Simulation summary

Compound, Space group, Case, Functional, Remark, Smallest-magnitude principal component of the carbon-13 HFC tensor [MHz], Middle principal component of the carbon-13 HFC tensor (ordered by magnitude) [MHz], ¹³C hyperfine tensor eigenvalue with the largest absolute value [MHz], Core-polarization contribution to the ¹³C isotropic hyperfine coupling constant [MHz]
4H-SiC, P63mc, "As on Si's site next to interstitial N, 4H polytype, charge +1, spin 1/2, on the quasi-cubic site of Si, about C1 symmetry, nucleus: C with 4 Si at 1.86 to 1.89 Å, 2.81 Å from the atom with the most spin", DFT-HSE06, -, 13.7, 13.9, 22.9, -2.65
cubic diamond (carbon), -, "boron-vacancy complex, charge 0, spin 1/2, about Cs symmetry, nucleus: C with 4 C at 1.51 to 1.56 Å, 1.51 Å from the atom with the most spin, mean of 2 alike", DFT-HSE06, may be spin-contaminated, -12.2, -16.2, -17.1, 1.38
beta-silicon nitride, -, "complex of a boron-on-silicon substitution and a carbon-on-nitrogen substitution, charge +1, spin 1/2, on the N site with 3 Si at a mean 1.73 Å, about C1 symmetry, nucleus: C with 1 N at 1.54 Å and 2 Si at 1.88 Å, part of the defect and with the most spin", DFT-HSE06, -, 66.7, 69.8, 282, -81.9